First-principles data

## NiV2O4(SO3)2 [P-1]
r²SCAN+DMFT at 600 K with no U on the anions, paramagnetic, at long wavelengths results
long-wavelength index of refraction from dynamical mean-field theory: 2.28

## FeNb2O6 [Pbcn]
PBEsol+DMFT at 600 K with no U on the anions, paramagnetic, at long wavelengths results
long-wavelength index of refraction from dynamical mean-field theory: 2.489

## Fe1 O4 P1 [Imma, No. 74], double counting: following, bands: pbesol, kelvin: 600, wavelength: 633
PBEsol+DMFT at 600 K with no U on the anions, paramagnetic, at long wavelengths results
long-wavelength index of refraction from dynamical mean-field theory: 1.69
experiment: Fe1 O4 P1 (phase not stated): refractive index = 1.77 (at 589 nm, greatest principal value)

## NiRuF6 [R-3], double counting: following, bands: r2scan, kelvin: 1000, wavelength: 633
r²SCAN+DMFT at 1000 K with no U on the anions, paramagnetic, at long wavelengths results
long-wavelength index of refraction from dynamical mean-field theory: 1.78

## CaMgFe2Ti4O12 [Immm], double counting: following, bands: pbesol, kelvin: 600, wavelength: 633
PBEsol+DMFT at 600 K with no U on the anions, paramagnetic, at long wavelengths results
long-wavelength index of refraction from dynamical mean-field theory: 2.735

## Cl4 Cs2 Mn1 [I4/mmm, No. 139]
r²SCAN+DMFT at 600 K with no U on the anions, paramagnetic, at long wavelengths results
long-wavelength index of refraction from dynamical mean-field theory: 1.74

## O7 P2 V1 [P2₁, No. 4]
r²SCAN+DMFT at 600 K with no U on the anions, paramagnetic, at long wavelengths results
long-wavelength index of refraction from dynamical mean-field theory: 1.932

## Co1 O7 P2 [P2₁/c, No. 14], double counting: following, bands: pbesol, kelvin: 600, wavelength: 633
PBEsol+DMFT at 600 K with a U on the anions, paramagnetic, at long wavelengths results
long-wavelength index of refraction from dynamical mean-field theory: 2.168

## Ca2 O8 V3 [C2/m, No. 12], u: 9.0, double counting: following, bands: r2scan, kelvin: 600, wavelength: 633
r²SCAN+DMFT at 600 K with U = 9 eV and no U on the anions, paramagnetic, at long wavelengths results
long-wavelength index of refraction from dynamical mean-field theory: 2.382

## orthorhombic CrVO₄ [Cmcm, No. 63]
r²SCAN+DMFT at 600 K with no U on the anions, paramagnetic, at long wavelengths results
long-wavelength index of refraction from dynamical mean-field theory: 2.35

## Ni1 O6 V2 [P1̄, No. 2]
r²SCAN+DMFT at 600 K with no U on the anions, paramagnetic, at long wavelengths results
long-wavelength index of refraction from dynamical mean-field theory: 2.412

## CaFeO2 [P-421m], u: 10.0, double counting: following, bands: pbesol, kelvin: 600, wavelength: 633
PBEsol+DMFT at 600 K with U = 10 eV and no U on the anions, paramagnetic, at long wavelengths results
long-wavelength index of refraction from dynamical mean-field theory: 2.082